Simulation summary

r2SCAN run on AlB2-type HfB2 (space group P6/mmm) finished: lattice constant a = 3.136 Å, lattice constant c = 3.479 Å [experiment: a = 3.142, c = 3.477 Å (AlB2 type)]